{"compound": "Ni₆Ga₂B", "space_group": "Fm3̄m, cubic", "method": "r2SCAN meta-GGA", "total magnetic moment per atom [μB per atom]": 0.00}
{"compound": "ZrRuAs", "space_group": "P6̄2m, hexagonal", "method": "DFT (PBEsol)", "ρ_calc [g cm⁻³]": 9.21, "density of states at the Fermi level [per eV per atom]": 0.79}
{"compound": "HgBrF", "space_group": "P3̄m1, trigonal", "method": "r²SCAN+D4", "formation energy from the elements [eV per atom]": -1.01}
{"compound": "LiPF₆", "space_group": "P2₁/c, monoclinic", "method": "r²SCAN+rVV10", "total magnetic moment per atom [μB per atom]": 0.00}
{"compound": "Ac₂SnCl₂", "space_group": "P3̄m1, trigonal", "method": "r²SCAN+rVV10", "total magnetic moment per atom [μB per atom]": 0.00}
{"compound": "ZrSn(BO₃)₂", "space_group": "R3̄, rhombohedral", "method": "r²SCAN, averaged at 300 K", "average hole effective mass [mₑ]": 1.70}
{"compound": "CuSi₆P₃", "space_group": "Imm2, orthorhombic", "method": "r2SCAN meta-GGA", "ρ_calc [g cm⁻³]": 2.87, "E_coh per atom [eV per atom]": 4.36, "density of states at the Fermi level [per eV per atom]": 0.053}
{"compound": "AcIr", "space_group": "Pnma, orthorhombic", "method": "r2SCAN meta-GGA", "formation energy from the elements [eV per atom]": -0.62}
{"compound": "Ag2BaSe2", "space_group": "P-3m1", "system": "start: r²SCAN", "method": "GW (G₀W₀@r²SCAN)", "calculated band-gap energy [eV]": 1.71}
{"compound": "double perovskite Ba₂MgTeO₆", "method": "a calculation of effective masses (r²SCAN on HSE06's structure, without spin-orbit coupling)", "smallest principal effective mass of holes [mₑ]": 2.13, "hole effective mass in the heaviest direction [mₑ]": 2.13, "energy separation between the highest and second-highest valence bands at the VBM k-point [eV]": 0.00, "minimum CB to CB+1 separation ΔE_min around the CBM [eV]": 2.61, "minimum VB1–VB2 splitting over states near the VBM [eV]": 0.00, "splitting between the spin-up and spin-down conduction band minima [eV]": 0.00}
{"compound": "BaCaGe₄", "space_group": "P6/mmm, hexagonal", "system": "wavelength: 800, thickness: 10", "method": "DFT (PBEsol)", "lowest plasma energy Ep over electric-field directions [eV]": 2.85, "power reflection coefficient at 800 nm [%]": 56, "plasmonic figure of merit −ε′/ε″ at 800 nm": 0.31, "CIELAB L*": 78, "CIELAB red–green component": 0.00, "b* (yellowness/blueness)": 7}
{"compound": "ReTe₂", "space_group": "P2₁/c, monoclinic", "system": "element: Te", "method": "r²SCAN+rVV10, harmonic", "one-dimensional root-mean-square displacement of tellurium at 298 K from dispersion-corrected r2SCAN [Å]": 0.060}
{"compound": "CsWO3(OH)", "space_group": "P21", "method": "HSE06 hybrid DFT", "calculated band-gap energy [eV]": 4.78}
{"compound": "Li₂HF", "space_group": "R3̄m, rhombohedral", "method": "r2SCAN meta-GGA", "proportion of the positive part of the thermal expansion coefficient α at room temperature cancelled by phonons with Grüneisen parameter γ < 0, from the r2SCAN functional [%]": 0.0, "Young's modulus × (r2SCAN average linear CTE at room temperature)² [J/(m³ K²)]": 156.1}
{"compound": "NaLiY₂O₄", "space_group": "C2, monoclinic", "method": "r2SCAN meta-GGA", "formation energy from the elements [eV per atom]": -3.09}
{"compound": "PbGeClF3", "space_group": "P3m1", "method": "r²SCAN+rVV10", "formation energy from the elements [eV per atom]": -2.09}
{"compound": "NaLi₂H₃", "space_group": "P3̄m1, trigonal", "method": "r²SCANh", "formation energy from the elements [eV per atom]": -0.38}
{"compound": "Sr2H3I", "space_group": "P-3m1", "method": "G₀W₀@r²SCAN (with r²SCAN's spin-orbit coupling added)", "calculated smallest direct gap from G0W0 with spin-orbit coupling [eV]": 4.59, "calculated minimum direct gap minus fundamental gap from G0W0 with spin-orbit coupling [eV]": 0.50}
{"compound": "HfZn₃", "space_group": "Pm3̄m, cubic", "method": "r²SCAN+rVV10", "ρ_calc [g cm⁻³]": 9.86, "formation energy with respect to competing phases [meV atom⁻¹]": 22, "E_coh per atom [eV per atom]": 3.15, "density of states at the Fermi level [per eV per atom]": 0.56}
{"compound": "CaCd2TeO6", "space_group": "P21/c", "method": "G₀W₀@r²SCAN (with r²SCAN's spin-orbit coupling added)", "calculated smallest direct gap from G0W0 with spin-orbit coupling [eV]": 3.86, "calculated minimum direct gap minus fundamental gap from G0W0 with spin-orbit coupling [eV]": 0.00}
{"compound": "Zr₃GeO₈", "space_group": "I4̄2m, tetragonal", "method": "r2SCAN meta-GGA", "static relative permittivity": 23.1}
{"compound": "Ba₂BiSbI₂", "space_group": "P4̄m2, tetragonal", "method": "PBE+D3", "formation energy from the elements [eV per atom]": -1.33}
{"compound": "Ge2SbSeBr2", "space_group": "P-3m1", "method": "r2SCAN meta-GGA", "CBM effective mass [mₑ]": 0.28}
{"compound": "Li₂TiS₃", "space_group": "C2/m, monoclinic", "method": "an independent-particle absorption spectrum (r²SCAN+D4, shifted to HSE06's gap)", "remark": "by direct transitions alone, 0.36 eV above the indirect gap", "photon energy at which the absorption coefficient reaches 1 μm⁻¹ [eV]": 1.95}
{"compound": "Li₇BaZn₄", "space_group": "P3̄m1, trigonal", "method": "r2SCAN meta-GGA", "total magnetic moment per atom [μB per atom]": 0.03}
{"compound": "LiCa3SnSb", "space_group": "Pmc21", "method": "r2SCAN meta-GGA", "calculated minimum direct band gap [eV]": 0.54}
{"compound": "TlBiS₂", "space_group": "R3̄m, rhombohedral", "method": "r2SCAN meta-GGA", "ρ_calc [g cm⁻³]": 7.26, "formation energy with respect to competing phases [meV atom⁻¹]": -24, "E_coh per atom [eV per atom]": 3.06}
{"compound": "YBO₃", "space_group": "R3̄c, rhombohedral", "method": "r²SCAN, of the electrons alone, at long wavelengths", "refraction index": 1.784, "birefringence": 0.078}
{"compound": "Sr₃Pt", "space_group": "Cmcm, orthorhombic", "method": "r2SCAN meta-GGA", "formation energy from the elements [eV per atom]": -0.54}
{"compound": "KAlTiO₄", "space_group": "P6₃, hexagonal", "method": "GW (G₀W₀@r²SCAN)", "calculated band-gap energy [eV]": 7.20}
{"compound": "AgScS2", "space_group": "Fd-3m", "method": "r²SCAN+rVV10", "calculated minimum direct band gap [eV]": 1.84}
{"compound": "KY₃Zn₄Te₂", "space_group": "R3̄m, rhombohedral", "method": "r2SCAN meta-GGA", "calculated band-gap energy [eV]": 0.00}